DFT results

Task: estimate the DFT (r2SCAN) result for Ta3SiC2 in P63/mmc.
Answer: cell volume per atom 12.8 Å³/atom

Task: estimate the DFT (r2SCAN) result for TlAgO2 in R-3m.
Answer: cell volume per atom 16.3 Å³/atom

Q: What does DFT (r2SCAN) give for tetragonal Ru2LaGe2 in I4/mmm?
A: The cell volume per atom is 18.8 Å³/atom.

Task: estimate the r2SCAN+rVV10 result for monoclinic SnBa3P3 in P2_1/c.
Answer: cell volume per atom 31.4 Å³/atom

Task: estimate the DFT (r2SCAN) result for a substitutionally disordered alloy of Nb3Se3S in P6_3/m.
Answer: cell volume per atom 21.4 Å³/atom

Task: estimate the DFT (r2SCAN) result for monoclinic CuLa4O7 in C2/m.
Answer: cell volume per atom 15.2 Å³/atom

Q: What does DFT (r2SCAN) give for a random alloy of Ta0.25Cr0.75 in Im-3m?
A: The cell volume per atom is 14.3 Å³/atom.

Q: What does r2SCAN+rVV10 give for Sb2Si3O9 in P63/m?
A: The cell volume per atom is 13.4 Å³/atom.